Computed values

| Formula | Symmetry | Functional | Result |
|---|---|---|---|
| Hf2Zr3SnSb3 | #63 | r²SCAN+rVV10 | energy of formation -0.70 eV per atom |
| La2Rh7Ge3 | P-6m2 | r²SCAN | volume 17.5 Å³ per atom |